Calculated properties

Q: What does GLLB-SC give for Sb2S3 (R-3c) (at 1 GPa)?
A: The mean electron mass is 0.33 m_e.

Q: What does r²SCAN give for Pb2Zn2STe3 (R3m, rhombohedral)?
A: The mean electron mass is 0.43 m_e.

Q: What does HSE give for Zn4STe3 (P-43m, cubic) (remark: doubtful: the k-points may have missed a band edge, or a crossing of bands)?
A: The mean electron mass is 0.15 m_e.

Task: estimate the GGA-PBEsol result for AlGaS3 (Pmm2, orthorhombic) (using the AlGaSe3 cell parameters).
Answer: mean electron mass 0.32 m_e

Q: What does PBEsol+D3(BJ) give for C22H32Se4 (P-1, triclinic) (using the C22H32S4 cell parameters) (remark: doubtful)?
A: The mean electron mass is 4.50 m_e.

Q: What does r2SCAN+D3(BJ)-ATM give for orthorhombic strontium tin oxide (Pnma, orthorhombic) (shear strain of +1.8% between the [001] and [010] directions)?
A: The mean electron mass is 0.36 m_e.

Q: What does GGA-PBEsol give for TlNa2Bi (Pmmn, orthorhombic) (remark: doubtful: the gap is so narrow that the bands may be inverted)?
A: The mean electron mass is 0.13 m_e.

Task: estimate the GGA-PBEsol result for Pb3Zn3S2Se4 (P3m1, trigonal).
Answer: mean electron mass 0.75 m_e

Task: estimate the r2SCAN+rVV10 result for C2H4O2SSe (Pc, monoclinic).
Answer: mean electron mass 1.14 m_e

Q: What does GGA-PBEsol give for MgSb2O6 (P-31m)?
A: The mean electron mass is 0.30 m_e.

Task: estimate the r²SCAN result for PbB2ZrO6 (R-3, rhombohedral) (remark: doubtful).
Answer: mean electron mass 0.80 m_e

Q: What does AK13 give for SOI2 (P21/m) (remark: doubtful)?
A: The mean electron mass is 2.00 m_e.

Task: estimate the HSE result for Li2O (Pnma) (+0.75% uniaxial strain along [001]) (remark: doubtful: the differences between the cells may be largely numerical noise or rounding).
Answer: mean electron mass 0.77 m_e

Q: What does WC give for CsKSn2As2 (P3m1)?
A: The mean electron mass is 0.24 m_e.

Task: estimate the TASK result for CsSbN2 (Fd-3m, cubic).
Answer: mean electron mass 0.15 m_e

Q: What does GGA-PBEsol give for orthorhombic cadmium metatitanate (Pnma, orthorhombic) (remark: doubtful)?
A: The mean electron mass is 0.81 m_e.